First-principles data

Calculations on interstitial C at the asymmetric 61.9° grain boundary (1 -5 5)/(-7 -1 1) (Σ17) in bcc Mo (site ranked 34 of 64 from the most stable by a learned potential, 0.71 solute atoms per nm²) with r2SCAN meta-GGA (remark: not checked against measurements; may depend on the cell's size) yield a solute energy relative to that at its most favourable site in bulk Mo (negative values indicate a segregation tendency) of -0.71 eV.